Simulation summary

BaPrMn2O5 in No. 123 by r²SCAN+U => L* value 40, color coordinate a* -2, b* -9, C* 9